Computed values

formula & space group & functional & electron effective mass [m_e] \\
\hline
Ca2MgI6 & P-31m & r2SCAN+rVV10 & 0.72 \\
NaCl-type CsBr & - & r2SCAN+rVV10 & 0.39 \\
GeAsP & C2 & r2SCAN+rVV10 & 0.45 \\
BaZn₂P₂ & P3̄m1 & r²SCAN & 0.45 \\
MgB2S4 & P21/c & r²SCAN & 1.30 \\
CsTl2SbCl6 & R3 & r2SCAN+rVV10 & 1.70 \\
SnS₂ & P6₃/mmc & r2SCAN+rVV10 & 0.48 \\
KMnP3O9 & R3 & r2SCAN+U & 0.56 \\
Ca₂Ag₃USe₆ & C2/m & r2SCAN+rVV10 & 2.80 \\
TaWO₅ & C2/c & r2SCAN+U & 0.63 \\
C₇H₇NO₂ & P2₁ & r2SCAN+rVV10 & 3.00 \\
NbO₂F & P1̄ & r²SCAN & 1.10 \\
Mg₃CrTa₃N₈ & R3̄m & r²SCAN & 0.52 \\
KFe2O4(O2) & P-1 & r2SCAN+U & 6.50 \\
RbCaYBr₆ & P3̄1c & r2SCAN+rVV10 & 8.10 \\
Na₂YAcF₈ & I4̄m2 & r²SCAN & 0.58 \\
Na₂Li₂PaS₄ & C2/m & r²SCAN & 6.00 \\
Ti₃TeS₈ & R3̄m & r2SCAN+rVV10 & 0.74 \\
Tl₃Pm₂ErTe₆ & C2/m & r2SCAN+rVV10 & 0.62 \\
BiSeCl & Pnma & r2SCAN+rVV10 & 0.52 \\
Ba₂CuCr₂F₁₄ & C2/c & r2SCAN+U & 31.00 \\
Cs₂MnI₂Cl₂ & C2/m & r2SCAN+U+rVV10 & 1.80 \\
Rb3Ba2RhO6 & C2/m & r²SCAN & 3.60 \\
K₂CdSbH & P2₁/m & r2SCAN+rVV10 & 0.28 \\